{"formula": "amorphous InGaZnO4 (a-InGaZnO4)", "case": "Zn atom (neighbours O at 1.94, 1.97 and 1.98 Å; H at 1.62 Å; nearest metal Ga at 2.91 Å; 1.62 Å from the defect) at interstitial H (charge -1; as H on metal; nearest metals Zn at 1.6 Å, Ga at 1.7 Å, Zn at 3.0 Å, Zn at 3.2 Å and Ga at 3.3 Å)", "xc": "HSE06 on r²SCAN geometries", "remark": "such values missed their lab check; a learned potential made the glass; usually not the lowest form at this charge", "quadrupole coupling C_Q of ⁶⁷Zn [MHz]": -13.6, "field-gradient asymmetry η": 0.81}